HSE06 run on titanium tribromide, isolated sheet, constrained to the TiCl3 lattice (remark: doubtful: this k-mesh is coarse for a metal) finished: ionization potential = 6.60 eV
r²SCAN+rVV10 run on Ca3ZrSn2O9 [Cmmm, No. 65] finished: computed lowest direct band-gap energy E_dir = 3.808 eV
GFN1-xTB (tight binding) run on Mo2S3Se [P3m1] (remark: doubtful: it relaxed to a cell whose proportions differ from the given one's by over 8%) finished: V/N = 18.5 Å³ per atom
RPBE run on ordered Sn0.2Si0.3Ge0.5 [R3m, No. 160], -4.5% [1-100] uniaxial strain finished: electronic DOS in a window of about ±0.2 eV centered on the Fermi energy = 0.077 states/eV per atom
PET-OMat-S (machine-learned potential) run on W3Ru3AlSi2 [P-62m], at 4 GPa finished: V/N = 14.2 Å³ per atom
PET-OMat-S (machine-learned potential) run on palladium silicide [Fm-3m, No. 225] finished: B0 = 157 GPa
LAK run on YVCu2Si4 [P4mm, No. 99] finished: computed band gap = 0.00 eV
PBEsol run on GaAl2PAs2 [P3m1, No. 156], -2.4% biaxial strain parallel to (0001) finished: V/N = 21.2 Å³ per atom
r2SCAN run on ZrCuPb2 [P4/nmm, No. 129] finished: electronic DOS in a window of about ±0.2 eV centered on the Fermi energy = 0.486 states/eV per atom
LAK run on C11b Cr2Al [I4/mmm, No. 139] finished: electronic DOS in a window of about ±0.2 eV centered on the Fermi energy = 0.752 states/eV per atom, average Fermi velocity = 3.140 10⁵ m/s
PBE run on CdHgMg2Se4 [Pmm2], +3% shear strain between [010] and [100] finished: mean NN distance = 2.623 Å, d_min(Cd–first shell) = 2.679 Å, maximum first-shell Cd–neighbour separation r_max = 2.680 Å
rSCAN run on NbTi3Si8 [Pmm2, No. 25], -2% [100] uniaxial strain (remark: doubtful: the average over energy may be far from the value at the Fermi level itself, and can even change the other way) finished: electronic DOS in a window of about ±0.4 eV centered on the Fermi energy = 0.292 states/eV per atom
PBEsol+D3(BJ) run on AgIn [Pm-3m, No. 221] finished: electronic DOS in a window of about ±0.2 eV centered on the Fermi energy = 0.374 states/eV per atom, elastic stiffness coefficient c11 = 80.85 GPa, elastic stiffness coefficient c12 = 98.73 GPa, elastic stiffness coefficient c44 = 7.30 GPa
PBEsol run on Sb3N5 [Cmcm, No. 63], +2.4% [001] uniaxial strain finished: energy relative to the unstrained structure = 5.873 meV/atom, uniaxial stress σ (positive in tension) = 5.674 GPa
r2SCAN run on InBAsSb [R3m] finished: computed lowest direct band-gap energy E_dir = 0.262 eV
RPBE run on Hf2ZrSnO8 [Pmm2, No. 25] finished: CBM effective mass = 0.46 m_0